Computed values

RhIrGaAl (No. 99)
functional: DFT-r2SCAN
⟨ε2^inter⟩ (800–2500 nm): 23

YSc2MgRh4 (R-3m)
functional: DFT-r2SCAN
Re(ε) at 633 nm: -6.0
imaginary relative permittivity (2nk) at 633 nm: 12

K2Cr3As3 (No. 38)
functional: DFT-r2SCAN
shear modulus of elasticity: 20.5 GPa
modulus of elasticity in tension: 50.7 GPa
Poisson's coefficient ν: 0.23
density: 3.97 g/cm3
bulk modulus: 30.7 GPa
universal anisotropy index A^U: 1.1

Cs2RbK3I6 (No. 12)
functional: r²SCAN+rVV10
computed minimum direct band gap: 4.44 eV
computed Eg^SOC: 4.13 eV

K3Pd2H4 (No. 63)
functional: DFT-r2SCAN
number of 3p electrons per potassium atom in filled states: 6.0
occupied K 3p band center relative to the Fermi level: -16.19 eV
number of 4d electrons per palladium atom in filled states: 9.4
occupied Pd 4d band center relative to the Fermi level: -3.48 eV
number of 1s electrons per hydrogen atom in filled states: 1.3
occupied H 1s band center relative to the Fermi level: -5.84 eV

Li2CuCdCl6 (No. 15)
functional: r²SCAN+U
μ_0M_s: 0.053 T

La2B8O15 (P2/c)
functional: DFT-r2SCAN
bulk modulus: 189 GPa

C21H15BrO (P-1)
functional: r²SCAN+rVV10
average net Bader charge per C atom: 0.01 e
average net Bader charge per H atom: 0.07 e
average net Bader charge per O atom: -1.14 e
average net Bader charge per Br atom: -0.10 e

NaCrPuO6 (No. 14)
functional: DFT-r2SCAN
average volume per atom: 14 A^3/atom

NiPd3 (No. 25)
functional: r²SCAN + SOC
orbital moment of Ni for c-axis magnetisation: 0.087 μB
orbital moment per Ni atom (M ∥ a): 0.083 μB

ScRh3Zn2 (No. 164)
functional: DFT-r2SCAN
partial DOS of Sc 3d states at EF per eV and Sc atom: 0.21
partial DOS of Rh 4d states at EF per eV and Rh atom: 0.50
partial DOS of Zn 3d states at EF per eV and Zn atom: 0.015

Ta3Ge (I-4)
functional: DFT-r2SCAN
shear modulus of elasticity: 77.4 GPa
modulus of elasticity in tension: 207 GPa
Poisson's coefficient ν: 0.34
density: 14.8 g/cm3
bulk modulus: 211 GPa
universal anisotropy index A^U: 0.58
observed: density 14.83 g/cm³ (Fe3P type, X-ray density, X-ray powder diffraction)

Ba3Al2Ge4 (No. 12)
functional: DFT-r2SCAN
principal EFG component Vzz at the Al site: 1.44 ×10²¹ V/m²
η of the EFG at Al: 0.91
magnitude of e²qQ/h at the Al site: 5.11 MHz
Al NQR frequency ν_NQR (highest line): 1.37 MHz

Nb2IrB2 (No. 71)
functional: DFT-r2SCAN
intraband plasma frequency: 4.39 eV
√⟨v_F²⟩: 4.16 ×10⁵ m/s
ρλ: 11.6 ×10⁻¹⁶ Ω m²
minimum plasma frequency: 3.75 eV
largest principal value of ωp: 5.41 eV
resistivity × MFP along the best axis: 7.66 ×10⁻¹⁶ Ω m²

Sr2Al3Si4 (No. 64)
functional: DFT-r2SCAN
number of 3p electrons per aluminum atom in filled states: 2.1
occupied Al 3p band center relative to the Fermi level: -4.17 eV
number of 3p electrons per silicon atom in filled states: 3.1
occupied Si 3p band center relative to the Fermi level: -2.61 eV

Sr2ZnMoO6 (No. 14)
functional: DFT-r2SCAN
bulk modulus: 149 GPa